Simulation summary

Compound & Space group & System & Functional & Remark & Result & experimental value \\
\hline
MoFeB & P$\bar{6}$2m & - & MACE-MPA-0 (machine-learned potential) & without LO-TO splitting & maximum zone-center phonon frequency (no LO-TO splitting) 504 cm⁻¹ & - \\
TiCrCl$_6$ & - & two-dimensional crystal & HSE06 hybrid DFT & - & ionisation energy 6.66 eV & - \\
Ti$_2$SSe$_3$ & - & two-dimensional crystal & DFT-LDA & - & a 3.393 Å; cell length b 5.900 Å; average nearest-neighbor distance 2.441 Å; thickness t measured between outermost atomic centres 3.132 Å; distance from selenium to the closest atom in its first coordination shell 2.504 Å; longest Se bond length in the first coordination shell 2.533 Å & - \\
Co & Fm-3m & - & rSCAN & - & magnetization M 1.85 Bohr magnetons per atom & saturation moment per atom = 1.753 μB (fcc, 0 K) \\
Pb$_5$Se$_4$Te & C2/m & at 0.5 gigapascals & r2SCAN meta-GGA & - & a 14.60 Å; cell length b 4.405 Å; length of lattice vector c 10.79 Å; density 8.132 g/cm^3; average nearest-neighbor distance 3.081 Å & - \\
Pb$_4$SSe$_3$ & Pmm2 & - & DFT-LDA & doubtful: it includes the strain energy of another functional's geometry & enthalpy of formation -0.52 eV/atom & - \\
Eu$_3$In$_2$O$_5$F$_2$ & I4/mmm & - & LDA+U & - & magnetization M 1.75 Bohr magnetons per atom & - \\
TaNb$_4$CN$_4$ & P$\bar{6}$m2 & - & PET-OMAD-S (machine-learned potential) & - & Voigt–Reuss–Hill shear modulus 178.6 GPa; aggregate Young's modulus Y (VRH) 445.4 GPa; elastic stiffness coefficient c$_{11}$ 508.3 GPa; elastic stiffness coefficient c$_{12}$ 168.1 GPa; elastic stiffness coefficient c$_{13}$ 157.6 GPa; elastic stiffness coefficient c$_{33}$ 671.5 GPa & - \\
CoNi$_2$RhAl$_4$ & Imma & - & PET-OMat-S (machine-learned potential) & - & B$_0$ 166 GPa & - \\
HfSiO$_4$ & P2 & under uniaxial strain of -1.5% in the [010] direction & DFT (PBEsol) & doubtful & directionally averaged hole effective mass (harmonic mean) 3.157 mₑ & - \\
B$_2$Al$_2$P$_3$As & Amm2 & - & PET-OMAD-S+D3(BJ) (machine-learned potential) & - & Voigt–Reuss–Hill shear modulus 56.74 GPa; aggregate Young's modulus Y (VRH) 145.4 GPa; Voigt-Reuss-Hill Poisson ratio ν$_{VRH}$ 0.281; Vickers hardness (empirical model) 8.568 GPa; polycrystalline longitudinal elastic wave velocity v$_l$ 7.637 km s⁻¹; polycrystalline transverse sound velocity 4.215 km s⁻¹ & - \\
Ti$_2$SiGe & P$\bar{6}$m2 & - & r2SCAN meta-GGA & doubtful & D(E) averaged from about 0.2 eV below to about 0.2 eV above E$_F$ 0.351 states/eV per atom & - \\